First-principles data

crystal, space group, method, result
monoclinic Cu10Hg3Zn2Sn5S20, "C2, no. 5", r2SCAN, electron occupation of the 3d subshell per copper atom 9.7; barycentre of the filled part of the Cu 3d band referenced to the valence band edge Ev -1.87 eV; electron occupation of the 5d subshell per mercury atom 10; barycentre of the filled part of the Hg 5d band referenced to the valence band edge Ev -7.36 eV; electron occupation of the 3d subshell per zinc atom 10; barycentre of the filled part of the Zn 3d band referenced to the valence band edge Ev -7.40 eV
triclinic C18H28N2O2, "P-1, no. 2", r2SCAN+rVV10, electron occupation of the 2p subshell per nitrogen atom 3.4; barycentre of the filled part of the N 2p band referenced to the valence band edge Ev -4.72 eV
BaPt5Ge2, Immm, r2SCAN, electron occupation of the 5p subshell per barium atom 6.0; DOS-weighted average of E − EF over occupied Ba 5p states -13.14 eV; electron occupation of the 5d subshell per platinum atom 9.1; DOS-weighted average of E − EF over occupied Pt 5d states -3.50 eV; electron occupation of the 4s subshell per germanium atom 1.5; DOS-weighted average of E − EF over occupied Ge 4s states -9.60 eV
C16H16N2O5S, P-1, r2SCAN+rVV10, electron occupation of the 2p subshell per nitrogen atom 3.9; barycentre of the filled part of the N 2p band referenced to the valence band edge Ev -5.50 eV; electron occupation of the 3p subshell per sulfur atom 1.5; barycentre of the filled part of the S 3p band referenced to the valence band edge Ev -7.67 eV
tetragonal Y2MgIn2, "P4/mbm, no. 127", r2SCAN, electron occupation of the 4d subshell per yttrium atom 2.1; DOS-weighted average of E − EF over occupied Y 4d states -1.43 eV; electron occupation of the 5s subshell per indium atom 1.2; DOS-weighted average of E − EF over occupied In 5s states -5.69 eV; electron occupation of the 5p subshell per indium atom 2.7; DOS-weighted average of E − EF over occupied In 5p states -1.84 eV
orthorhombic Sr2PtCuGa4, "Amm2, no. 38", r2SCAN, electron occupation of the 4p subshell per gallium atom 2.5; DOS-weighted average of E − EF over occupied Ga 4p states -2.76 eV
orthorhombic Ag2SbSe2S, "Cmc2_1, no. 36", r2SCAN+rVV10, electron occupation of the 4d subshell per silver atom 9.7; DOS-weighted average of E − EF over occupied Ag 4d states -3.54 eV; electron occupation of the 5s subshell per antimony atom 1.8; DOS-weighted average of E − EF over occupied Sb 5s states -8.48 eV; electron occupation of the 5p subshell per antimony atom 2.5; electron occupation of the 4p subshell per selenium atom 4.6
PaOTe, P4/nmm, r2SCAN+rVV10, electron occupation of the 5s subshell per tellurium atom 1.7; DOS-weighted average of E − EF over occupied Te 5s states -11.44 eV; electron occupation of the 5p subshell per tellurium atom 4.2; DOS-weighted average of E − EF over occupied Te 5p states -2.99 eV